(010) Sn8TlLi6Br24 surface (C2) | r²SCAN | surface energy γ 0.09 J/m^2
(11-20) NbNaTe2 surface (R3m) | r²SCAN+rVV10 (remark: perhaps lowered by a distortion) | surface energy γ 0.66 J/m^2
(20-3) Ba4As2Te surface (Cc) | r²SCAN+rVV10 | surface energy γ 0.70 J/m^2
(001) NbTi5BaCsSb8 surface (Fmm2) | r²SCAN+rVV10 | surface energy γ 0.20 J/m^2
(101) Ta2Al2LaSr3O12 surface (P-4m2) | r²SCAN | surface energy γ 1.07 J/m^2
copper(II) nitrate (Cu(NO3)2) (Pbca), (001)-oriented surface | r²SCAN+U+rVV10 | surface energy γ 0.26 J/m^2
(001) ordered Sn0.5Si0.5S2 surface (I-4) | r²SCAN | surface energy γ 0.59 J/m^2
(100) Zn3La5P3O5Br2 surface (P4/nmm) | r²SCAN+rVV10 | surface energy γ 1.07 J/m^2
CsY3Te4 (R-3m), (0001) surface, another cut | r²SCAN+rVV10 | surface energy γ 0.61 J/m^2
(10-11) ordered Zr0.5Ti0.5N surface (P63/mmc) | r²SCAN | surface energy γ 2.29 J/m^2
(013) Ir2Ta surface (Pnma) | r²SCAN | surface energy γ 2.54 J/m^2
(001) TiTh2N3 surface (Immm) | r²SCAN | surface energy γ 1.54 J/m^2
KTl3Cr2V2Cl10F2 (P1), (001) surface | r²SCAN (remark: may be polar) | surface energy γ 0.39 J/m^2
(111) Ti3Ge surface (Cmcm) | r²SCAN | surface energy γ 1.99 J/m^2
(112) Ni2GeSe surface (Pmma) | r²SCAN+rVV10 | surface energy γ 1.04 J/m^2
(001) BiSrRb surface (P4/nmm) | r²SCAN+rVV10 | surface energy γ 0.22 J/m^2
Mg16Cd7Sb2Te23 (P1), (100) surface | r²SCAN | surface energy γ 0.30 J/m^2
(011) Bi8Ag7CsF32 surface (Immm) | r²SCAN | surface energy γ 0.36 J/m^2
PbZrO3 (R3c), (01-12) surface | r²SCAN | surface energy γ 1.11 J/m^2
(101) TiScMnO4 surface (Imma) | r²SCAN | surface energy γ 1.31 J/m^2
FeNiSb6 (Pn-3), (100) surface, no spin | r²SCAN | surface energy γ 0.82 J/m^2
(021) ReMoCsO7 surface (Cc) | r²SCAN+U+rVV10 (remark: perhaps lowered by a distortion) | surface energy γ 0.52 J/m^2
Fe7CoN2 (Fm-3m), (110) surface | r²SCAN | surface energy γ 2.06 J/m^2
(131) LaCaGe3 surface (Cmcm) | r²SCAN | surface energy γ 0.68 J/m^2